## single-layer WSe₂ with an amorphous HfO₂ overlayer, O vacancy (charge +2; 1.5 Å into the amorphous HfO2 from the interface; nearest its centre are O at 1.4 Å, O at 2.0 Å and Hf at 2.0 Å) in a stack
PBEsol on HSE06+D3(BJ) geometries results
remark: atoms' shifts narrowly missed their lab check; one small model of the interface; includes a wider rearrangement of the stack
defect-induced initial-state O 1s CLS of a single atom at 1.4 Å from the centre of the defect: 0.10 eV
defect-induced initial-state O 1s CLS of a single atom at 2.0 Å from the centre of the defect: 1.52 eV
defect-induced initial-state Hf 4f CLS of a single atom at 2.0 Å from the centre of the defect: 0.11 eV
defect-induced initial-state Hf 4f CLS of a single atom at 2.1 Å from the centre of the defect: 0.07 eV
defect-induced initial-state O 1s CLS of a single atom at 2.2 Å from the centre of the defect: 0.64 eV
defect-induced initial-state Hf 4f CLS of a single atom at 2.4 Å from the centre of the defect: 0.49 eV

## Al₂O₃ on In₃GaZn₂O₈ (both amorphous), O vacancy with added F (charge +1; 5.1 Å into the amorphous Al2O3 from the interface; nearest its centre are F at 0.0 Å, Al at 1.8 Å and Al at 2.0 Å) in a stack
PBEsol on HSE06 geometries results
remark: atoms' shifts narrowly missed their lab check; one small model of the interface
defect-induced chemical shift of the oxygen 1s binding energy (initial state, one atom, higher-valued of 2 environments at 2.6 Å from the defect centre): 0.32 eV
defect-induced O 1s BE shift without final-state effects (one atom 2.7 Å from the defect center, 3rd highest signed value of the 3 site types there): 0.49 eV
defect-induced chemical shift of the oxygen 1s binding energy (initial state, one atom, 2nd highest value among 3 environments at 2.7 Å from the defect centre): 0.55 eV
defect-induced O 1s BE shift without final-state effects (one atom 2.7 Å from the defect center, maximum signed value of the 3 site types there): 0.83 eV
defect-induced initial-state O 1s CLS of a single atom at 2.8 Å from the centre of the defect: 0.33 eV
defect-induced initial-state O 1s CLS of a single atom at 2.9 Å from the centre of the defect: 0.18 eV

## Al₂O₃ on InGaZnO₄ (both amorphous), O vacancy with added S (charge 0; 1.6 Å into the amorphous InGaZnO4 from the interface; nearest its centre are S at 0.0 Å, Ga at 2.3 Å and In at 2.5 Å) in a stack
PBEsol on HSE06 geometries results
remark: atoms' shifts narrowly missed their lab check; one small model of the interface
initial-state contribution to the defect-induced O 1s binding-energy shift ΔEB, averaged over 2 atoms 3.0 Å from the defect center (algebraically higher of 2 distinct shifts at that distance): -0.06 eV
defect-induced initial-state Ga 2p CLS of a single atom at 3.0 Å from the centre of the defect: 0.14 eV
defect-induced initial-state O 1s CLS of a single atom at 3.1 Å from the centre of the defect: 0.24 eV
initial-state O 1s core-electron binding energy shift (ΔCEBE) induced by the defect on one atom lying 3.2 Å from its centre, the lower in value of 2 classes at that radius: 0.18 eV
defect-induced chemical shift of the oxygen 1s binding energy (initial state, one atom, higher-valued of 2 environments at 3.2 Å from the defect centre): 0.53 eV
defect-induced initial-state O 1s CLS of a single atom at 3.3 Å from the centre of the defect: 0.06 eV

## Si₃N₄ with an overlayer of SiO₂, interstitial O (charge 0; 2.4 Å into the amorphous Si3N4 from the interface; nearest its centre are O at 0.0 Å, Si at 1.6 Å and Si at 1.6 Å) in a stack
PBEsol on HSE06 geometries results
remark: atoms' shifts narrowly missed their lab check; one small model of the interface; atoms move off their sites
defect-induced initial-state O 1s CLS of a single atom at 3.4 Å from the centre of the defect: -0.01 eV
defect-induced ΔEB(Si 2p) (initial state, averaged over 2 atoms 3.4 Å from the defect center): 0.04 eV

## HfO₂ on InGaZnO₄ (both amorphous), interstitial H (charge +1; 1.0 Å into the amorphous InGaZnO4 from the interface; nearest its centre are H at 0.0 Å, O at 1.0 Å and O at 2.0 Å) in a stack
PBEsol on HSE06 geometries results
remark: atoms' shifts narrowly missed their lab check; one small model of the interface
initial-state O 1s core-electron binding energy shift (ΔCEBE) induced by the defect on one atom lying 3.6 Å from its centre, the lower in value of 2 classes at that radius: 0.16 eV
defect-induced chemical shift of the oxygen 1s binding energy (initial state, one atom, higher-valued of 2 environments at 3.6 Å from the defect centre): 0.41 eV
defect-induced initial-state O 1s CLS of a single atom at 3.8 Å from the centre of the defect: 0.15 eV

## Hf₀.₅Zr₀.₅O₂ on SiO₂ (both amorphous), O vacancy (charge 0; 5.6 Å into the amorphous Hf0.5Zr0.5O2 from the interface; nearest its centre are Zr at 2.0 Å, Zr at 2.1 Å and O at 2.3 Å) in a stack
PBEsol on HSE06 geometries results
remark: atoms' shifts narrowly missed their lab check; one small model of the interface; includes a wider rearrangement of the stack
defect-induced chemical shift of the oxygen 1s binding energy (initial state, one atom, higher-valued of 2 environments at 2.7 Å from the defect centre): 0.14 eV
defect-induced initial-state O 1s CLS of a single atom at 2.8 Å from the centre of the defect: -0.13 eV
defect-induced initial-state O 1s CLS of a single atom at 3.0 Å from the centre of the defect: -0.07 eV
defect-induced initial-state O 1s CLS of a single atom at 3.1 Å from the centre of the defect: -0.04 eV
defect-induced ΔEB(O 1s) (initial state, averaged over 2 atoms 3.2 Å from the defect center): 0.06 eV
initial-state O 1s core-electron binding energy shift (ΔCEBE) induced by the defect on one atom lying 3.5 Å from its centre, the lower in value of 2 classes at that radius: 0.02 eV

## HfSiO₄-covered Si(001), O vacancy (charge +2; 2.8 Å into the amorphous HfSiO4 from the interface; nearest its centre are O at 1.9 Å, Hf at 2.2 Å and O at 2.7 Å) in a stack
PBEsol on HSE06 geometries results
remark: atoms' shifts narrowly missed their lab check; one small model of the interface
defect-induced initial-state O 1s CLS of a single atom at 3.2 Å from the centre of the defect: 0.79 eV
defect-induced initial-state O 1s CLS of a single atom at 3.3 Å from the centre of the defect: -0.13 eV
defect-induced initial-state Si 2p CLS of a single atom at 3.4 Å from the centre of the defect: 1.02 eV
defect-induced initial-state O 1s CLS of a single atom at 3.4 Å from the centre of the defect: 0.64 eV
initial-state O 1s core-electron binding energy shift (ΔCEBE) induced by the defect on one atom lying 3.5 Å from its centre, the lower in value of 2 classes at that radius: 0.37 eV
defect-induced chemical shift of the oxygen 1s binding energy (initial state, one atom, higher-valued of 2 environments at 3.5 Å from the defect centre): 1.12 eV

## model 2 of the amorphous SiO₂/amorphous InGaZnO₄ heterostructure, C on O's site with added F (charge +5; 4.4 Å into the amorphous InGaZnO4 from the interface; nearest its centre are O at 1.6 Å, C at 1.8 Å and F at 1.8 Å) in a stack
PBEsol on HSE06 geometries results
remark: atoms' shifts narrowly missed their lab check; one small model of the interface; includes a wider rearrangement of the stack; an unsure alignment; atoms move off their sites
defect-induced initial-state O 1s CLS of a single atom at 1.6 Å from the centre of the defect: 2.21 eV
defect-induced initial-state Zn 2p CLS of a single atom at 1.8 Å from the centre of the defect: 0.19 eV
defect-induced initial-state O 1s CLS of a single atom at 1.9 Å from the centre of the defect: 0.99 eV
defect-induced initial-state Zn 2p CLS of a single atom at 2.4 Å from the centre of the defect: 0.73 eV
defect-induced initial-state O 1s CLS of a single atom at 2.4 Å from the centre of the defect: 0.70 eV
defect-induced initial-state O 1s CLS of a single atom at 2.5 Å from the centre of the defect: 0.99 eV

## HfO₂ on In₃GaZn₂O₈ (both amorphous), O vacancy with added H (charge +3; 1.1 Å into the amorphous In3GaZn2O8 from the interface; nearest its centre are H at 0.0 Å, O at 1.0 Å and O at 1.7 Å) in a stack
PBEsol on HSE06 geometries results
remark: atoms' shifts narrowly missed their lab check; one small model of the interface; includes a wider rearrangement of the stack; atoms move off their sites; the passivant doesn't stay bonded at the defect
initial-state O 1s core-electron binding energy shift (ΔCEBE) induced by the defect on one atom lying 3.4 Å from its centre, the lower in value of 2 classes at that radius: 0.72 eV
defect-induced chemical shift of the oxygen 1s binding energy (initial state, one atom, higher-valued of 2 environments at 3.4 Å from the defect centre): 0.90 eV
defect-induced initial-state Zn 2p CLS of a single atom at 3.4 Å from the centre of the defect: -0.22 eV
defect-induced initial-state O 1s CLS of a single atom at 3.5 Å from the centre of the defect: 0.53 eV

## SiO₂/Si(001) system with nitrogen incorporation, regular Si-Si bond with added N (charge -1; 1.0 Å into the Si from the interface; nearest its centre are N at 0.5 Å, Si at 1.6 Å and Si at 1.6 Å) in a stack
PBEsol on HSE06 geometries results
remark: atoms' shifts narrowly missed their lab check; one small model of the interface
defect-induced initial-state O 1s CLS of a single atom at 4.5 Å from the centre of the defect: -0.54 eV

## amorphous Al2O3 on amorphous InGaZn4O7, O vacancy with added F (charge +1; 0.3 Å into the amorphous Al2O3 from the interface; nearest its centre are F at 0.0 Å, Al at 1.8 Å and Zn at 2.1 Å) in a stack
PBEsol on HSE06 geometries results
remark: atoms' shifts narrowly missed their lab check; one small model of the interface
initial-state O 1s core-electron binding energy shift (ΔCEBE) induced by the defect on one atom lying 2.9 Å from its centre, the lower in value of 2 classes at that radius: 0.15 eV
defect-induced chemical shift of the oxygen 1s binding energy (initial state, one atom, higher-valued of 2 environments at 2.9 Å from the defect centre): 0.28 eV
defect-induced initial-state Ga 2p CLS of a single atom at 2.9 Å from the centre of the defect: 0.46 eV
initial-state O 1s core-electron binding energy shift (ΔCEBE) induced by the defect on one atom lying 3.0 Å from its centre, the lower in value of 2 classes at that radius: 0.37 eV
defect-induced chemical shift of the oxygen 1s binding energy (initial state, one atom, higher-valued of 2 environments at 3.0 Å from the defect centre): 0.72 eV
defect-induced ΔEB(O 1s) (initial state, averaged over 2 atoms 3.3 Å from the defect center): 0.23 eV

## SiO₂-covered 4H-SiC(11-20), O vacancy with added H (charge +1; 0.7 Å into the amorphous SiO2 from the interface; nearest its centre are H at 1.2 Å, O at 1.3 Å and Si at 1.6 Å) in a stack
PBEsol on HSE06 geometries results
remark: atoms' shifts narrowly missed their lab check; one small model of the interface; the passivant doesn't stay bonded at the defect
defect-induced initial-state O 1s CLS of a single atom at 1.3 Å from the centre of the defect: 2.76 eV
defect-induced initial-state Si 2p CLS of a single atom at 1.6 Å from the centre of the defect: 1.13 eV
defect-induced initial-state Si 2p CLS of a single atom at 2.1 Å from the centre of the defect: 0.50 eV
defect-induced initial-state O 1s CLS of a single atom at 2.3 Å from the centre of the defect: 1.27 eV
defect-induced initial-state O 1s CLS of a single atom at 2.5 Å from the centre of the defect: 0.80 eV
defect-induced initial-state C 1s CLS of a single atom at 2.5 Å from the centre of the defect: 0.99 eV

## Al2O3 on Si(001), Si dangling bond (backed by two Si and one O) (charge -1; 0.6 Å into the Si from the interface; nearest its centre are Si at 0.0 Å, O at 1.8 Å and Si at 2.3 Å) in a stack
PBEsol on HSE06 geometries results
remark: atoms' shifts narrowly missed their lab check; one small model of the interface
defect-induced chemical shift of the oxygen 1s binding energy (initial state, one atom, higher-valued of 2 environments at 3.3 Å from the defect centre): -0.16 eV
defect-induced initial-state Si 2p CLS of a single atom at 3.4 Å from the centre of the defect: -0.02 eV
defect-induced ΔEB(Si 2p) (initial state, averaged over 3 atoms 3.7 Å from the defect center): -0.10 eV
initial-state O 1s core-electron binding energy shift (ΔCEBE) induced by the defect on one atom lying 3.7 Å from its centre, the lower in value of 2 classes at that radius: -0.60 eV
defect-induced chemical shift of the oxygen 1s binding energy (initial state, one atom, higher-valued of 2 environments at 3.7 Å from the defect centre): -0.15 eV
defect-induced initial-state Si 2p CLS of a single atom at 3.8 Å from the centre of the defect: -0.21 eV

## HfO₂ on InGa₃Zn₂O₈ (both amorphous), O vacancy with added 2 F (charge +2; 1.5 Å into the amorphous HfO2 from the interface; nearest its centre are F at 0.9 Å, F at 1.8 Å and Hf at 1.9 Å) in a stack
PBEsol on HSE06 geometries results
remark: atoms' shifts narrowly missed their lab check; one small model of the interface; includes a wider rearrangement of the stack
defect-induced O 1s BE shift without final-state effects (one atom 3.2 Å from the defect center, 3rd highest signed value of the 3 site types there): 0.12 eV
defect-induced chemical shift of the oxygen 1s binding energy (initial state, one atom, 2nd highest value among 3 environments at 3.2 Å from the defect centre): 0.18 eV
defect-induced O 1s BE shift without final-state effects (one atom 3.2 Å from the defect center, maximum signed value of the 3 site types there): 0.53 eV
defect-induced initial-state Hf 4f CLS of a single atom at 3.2 Å from the centre of the defect: 0.45 eV
defect-induced initial-state O 1s CLS of a single atom at 3.6 Å from the centre of the defect: 2.97 eV
defect-induced initial-state O 1s CLS of a single atom at 3.8 Å from the centre of the defect: 0.05 eV

## metal-insulator-metal stack of monoclinic (010) ZrO₂ with (001) TiN electrodes and an additional oxygen dose of 5.5 × 10¹⁴ atoms/cm², La on Ti's site (0.6 Å outside the electrode's outer plane; nearest its centre are La at 0.0 Å, O at 2.2 Å and N at 2.3 Å) in a stack
PBEsol on r2SCAN geometries results
remark: atoms' shifts narrowly missed their lab check; one small model of the interface
defect-induced initial-state O 1s CLS of a single atom at 2.2 Å from the centre of the defect: -0.38 eV
defect-induced initial-state N 1s CLS of a single atom at 2.3 Å from the centre of the defect: -0.52 eV
defect-induced initial-state N 1s CLS of a single atom at 2.4 Å from the centre of the defect: -0.50 eV
defect-induced ΔEB(N 1s) (initial state, averaged over 2 atoms 2.6 Å from the defect center): -0.36 eV
defect-induced initial-state N 1s CLS of a single atom at 2.8 Å from the centre of the defect: -0.13 eV
defect-induced initial-state O 1s CLS of a single atom at 2.9 Å from the centre of the defect: 0.11 eV

## TaN(001)/a-Al₂O₃/TaN(001) stack with 4.8 extra O atoms per nm², F on O's site (2.1 Å into the amorphous Al2O3 from the electrode's outer plane; nearest its centre are F at 0.0 Å, Al at 1.9 Å and Ta at 2.2 Å) in a stack
PBEsol on r2SCAN geometries results
remark: atoms' shifts narrowly missed their lab check; one small model of the interface; the stack has a lower, rebuilt form
initial-state contribution to the defect-induced O 1s binding-energy shift ΔEB, averaged over 2 atoms 2.8 Å from the defect center (algebraically higher of 2 distinct shifts at that distance): 0.08 eV
initial-state N 1s core-electron binding energy shift (ΔCEBE) induced by the defect on one atom lying 2.9 Å from its centre, the lower in value of 2 classes at that radius: 0.05 eV
defect-induced chemical shift of the nitrogen 1s binding energy (initial state, one atom, higher-valued of 2 environments at 2.9 Å from the defect centre): 0.13 eV
defect-induced initial-state O 1s CLS of a single atom at 2.9 Å from the centre of the defect: 0.10 eV
defect-induced initial-state N 1s CLS of a single atom at 3.0 Å from the centre of the defect: -0.01 eV
defect-induced initial-state O 1s CLS of a single atom at 3.0 Å from the centre of the defect: 0.01 eV